Simulation summary

Compound & System & Theory & Remark & Result \\
\hline
AlMe2Cl adsorbed on fluorinated bixbyite Y2O3(111), with 9.3 F per nm² & molecular adsorbate, areal density 0.52 nm⁻² & ωB97M-V//r²SCAN+rVV10 & not checked against measurements; one of several forms of this termination & adsorption energy (against half a free [AlMe2Cl]2 molecule) -2.00 eV \\
atomic B on the Al/Sc-terminated Al3Sc(111) surface & 1.1 B atoms/nm², most stable site & BEEF-vdW on rescaled rev-vdW-DF2 geometries & the same calculation in rev-vdW-DF2 missed its lab check on pure metals & adsorption energy (B taken from gaseous BH3 minus 3/2 H2, negative if exothermic) -0.20 eV \\
H/CoSi₂(110) (Co–Si-terminated surface) & most favorable site, 1.2 H atoms nm⁻² & RPBE on rescaled rev-vdW-DF2 geometries & the same calculation in rev-vdW-DF2 missed its lab check on pure metals & adsorption energy (H taken from gaseous ½ H2, negative if exothermic) -0.12 eV \\
(CH3)2AlCl adsorbed on unterminated GaP(110) & molecular adsorbate, areal density 0.80 nm⁻² & RPBE-D3//r²SCAN+rVV10 & the same calculation in r2SCAN+rVV10 missed its lab check & adsorption energy (against half a free [AlMe2Cl]2 molecule) -0.91 eV \\
one Ne atom on free-standing pristine monolayer h-BN & - & rev-vdW-DF2 on r²SCAN+rVV10 geometries & r2SCAN+rVV10 missed its lab check on the few such cases measured & adsorption energy (in its physisorption well, negative if bound) -0.036 eV \\
AlCl3 adsorbed on Co(0001), with a full layer of H in fcc hollows & coverage 1.19 per nm², intact & r²SCAN+rVV10 & not checked against measurements & adsorption energy (against half a free Al2Cl6 molecule) 0.01 eV \\
atomic P on the Ni-terminated δ-Ni2Si(100) surface & axes b < a < c, 1.9 P atoms/nm², most stable site & RPBE on rescaled rev-vdW-DF2 geometries & the same calculation in rev-vdW-DF2 missed its lab check on pure metals; the clean slab may be magnetic & adsorption energy (P taken from gaseous PH3 minus 3/2 H2, negative if exothermic) -0.96 eV \\
clean GaN (101̄0) & reaction GaCH3(g) → GaCH3* (adsorption of a growth species), in-plane supercell area 1.32 nm² & rev-vdW-DF2//r²SCAN+rVV10 & not checked against measurements & adsorption energy (negative if bound) -2.27 eV \\
AlMe2Cl adsorbed on 4H-SiC(0001), with one H on each top Si atom & molecular adsorbate, areal density 1.02 nm⁻² & HSE06-D3//r²SCAN+rVV10 & not checked against measurements & adsorption energy (against half a free [AlMe2Cl]2 molecule) 0.16 eV \\
AlCl₃ adsorbed on the clean Ti(0001) surface & molecular adsorbate, areal density 0.84 nm⁻² & r²SCAN+rVV10 & this method missed its lab check; may include a change of the slab's magnetic state; the slab's magnetism is unchecked; the slab's magnetism is probably much exaggerated; at best metastable, as a reacted form is lower in r2SCAN+rVV10 & adsorption energy (against half a free Al2Cl6 molecule) -2.46 eV \\
AlMe2Cl adsorbed on W(110), with half a layer of O in threefold hollows (2×1) & molecular adsorbate, areal density 0.88 nm⁻² & vdW-DF2 & not checked against measurements; at best metastable, as a reacted form is lower in r2SCAN+rVV10 & adsorption energy (against half a free [AlMe2Cl]2 molecule) -0.79 eV \\
AlCl₃ adsorbed on hydroxylated α-cristobalite SiO₂(101) with 4.9 single Si–OH groups per nm² & molecular adsorbate, areal density 0.61 nm⁻² & RPBE-D3//r²SCAN+rVV10 & the same calculation in r2SCAN+rVV10 missed its lab check & adsorption energy (against half a free Al2Cl6 molecule) -0.81 eV \\
BH₃ adsorption on OH- and H-covered Si(100)-2×1, one OH and one H per dimer, all OH on the same side of the row & molecular adsorbate, areal density 0.85 nm⁻² & RPBE-D3//r²SCAN+rVV10 & not checked against measurements & adsorption energy (against half a free B2H6 molecule) 0.01 eV \\
AlMe2Cl adsorbed on bare amorphous Al2O3 & molecular adsorbate, areal density 0.90 nm⁻² & rev-vdW-DF2//r²SCAN+rVV10 & not checked against measurements; one small patch, and a learned potential made the glass; at best metastable, as a reacted form is lower in r2SCAN+rVV10 & adsorption energy (against half a free [AlMe2Cl]2 molecule) -1.93 eV \\
AlMe2Cl adsorbed on hydroxylated monoclinic HfO2(-111), with 2.3 terminal OH and 2.3 bridging OH per nm² & molecular adsorbate, areal density 0.76 nm⁻² & HSE06-D3//r²SCAN+rVV10 & not checked against measurements & adsorption energy (against half a free [AlMe2Cl]2 molecule) -1.89 eV \\
atomic H on the Mo(110) surface & 1.8 H atoms/nm², most stable site & RPBE on rescaled rev-vdW-DF2 geometries & the same calculation in rev-vdW-DF2 missed its lab check on pure metals & adsorption energy (H taken from gaseous ½ H2, negative if exothermic) -0.58 eV \\